Calculated properties

[r²SCAN] c-In2O3, Mo_In center, In site of C2 symmetry, charge state +2, 1 unpaired electrons: distance between Mo and its 2 nearest O neighbours = 1.89 angstrom, Mo–O stretching force constant for the 2 nearest O neighbors = 11.0 eV/Å², interatomic distance r(Mo–O) to the 3rd through 4th closest O atoms = 1.94 angstrom, radial force constant per pair for the 3rd to 4th shortest Mo–O distances = 10.9 eV/Å², 5th to 6th shortest Mo–O interatomic distance = 2.19 angstrom, k_stretch(Mo–O) for the 5th–6th nearest O = 1.4 eV/Å²